[LDA on r2SCAN+rVV10 geometries] free-standing (111) slab of polar orthorhombic (Pca21) ZrO2 with 6 cation layers, polar direction c, 1×2 lateral cell, positive face capped with 2 OH⁻ and negative face with 2 H⁺, 2 Y atoms on the Zr sublattice and 1 vacant O site per 92 Å² cell, dopants confined to the outermost cation layer of the negative-polarity face (remark: not checked against measurements; includes a lasting rearrangement of the host): doping reaction energy (reactant: bixbyite Y2O3, by-product: monoclinic ZrO2) = -0.589 eV per Y
[r2SCAN on r2SCAN+rVV10 geometries] a free-standing (111) film of 6 cation layers cut from polar orthorhombic (Pca21) Hf0.5Zr0.5O2, polar axis c, Hf and Zr in alternate planes, with 1 × (OH⁻ added on the positive face and H⁺ added on the negative face), doped with 2 Y for Hf and 1 O vacancy per 45 Å² cell, dopants in the outermost cation layer at the polarization's positive face (remark: not checked against measurements; includes a lasting rearrangement of the host): doping reaction energy (reactant: bixbyite Y2O3, by-product: monoclinic HfO2) = -0.840 eV per Y